DFT results

Compound, Space group, System, Method, Remark, Result
(001) Cu2HgGeSeS3 surface, No. 8, -, r2SCAN meta-GGA, may be polar, specific surface energy 0.79 J/m²
barium hexafluorostannate (BaSnF6), No. 148, (11-20) facet, r2SCAN+rVV10, -, ionization energy 9.69 eV